Simulation summary

Task: estimate the DFT (r2SCAN) result for tetragonal MgPt2In [P4/mmm, no. 123].
Answer: states at the Fermi level 0.23 per eV per atom

Task: estimate the r²SCAN+rVV10 result for triclinic CsSbH2Br8 [P-1, no. 2].
Answer: volume 32.3 Å³/atom

Q: What does DFT (r2SCAN) give for tetragonal PbCePa2O8 [I-4m2, no. 119]?
A: The mean electron mass is 13.00 m_e.

Task: estimate the DFT (r2SCAN) result for Au12Zn6Ge [R-3].
Answer: electrons per atom (filled shells, Ge 4p) 3.0 and band centre from the Fermi level (filled shells, Ge 4p) -3.91 eV

Task: estimate the hybrid DFT (HSE06) result for orthorhombic AgNiAuO4 [Imma, no. 74].
Answer: theoretical least direct gap 0.50 eV

Q: What does DFT (r2SCAN) give for rhombohedral Ba3Pd7Pt2 [R-3m, no. 166]?
A: The resistivity times mean free path along worst axis is 56.0 ×10⁻¹⁶ Ω m².

Task: estimate the DFT (r2SCAN) result for hexagonal Ni2ZrSi [P63/mmc, no. 194].
Answer: mean interband ε2 from 800 to 2500 nm 23

Q: What does r²SCAN+rVV10 give for needle-like SrHfSe3 [Pnma]?
A: The energy above hull is 25 meV/atom, the cohesive energy is 5.20 eV/atom, the density is 6.41 g/cm³ and the formation energy with spin-orbit coupling is -1.855 eV/atom.

Q: What does DFT (r2SCAN) give for orthorhombic Pt14AuIn [Amm2, no. 38]?
A: The electrons per atom (filled shells, In 5p) is 2.2 and the band centre from the Fermi level (filled shells, In 5p) is -4.94 eV.

Task: estimate the r²SCAN shifted to the HSE06 gap result for rhombohedral LaCoH6 [R-3m, no. 166].
Answer: refractive index at 589 nm (across c) 2.49 and refractive index at 589 nm (along c) 2.53

Task: estimate the r²SCAN+U result for n = 3 Ruddlesden-Popper Ca4Mn3O10.
Answer: mean electron mass 0.54 m_e

Q: What does DFT (r2SCAN) give for tetragonal WMnNi2 [I4/mmm, no. 139]?
A: The energy of formation is 0.01 eV/atom.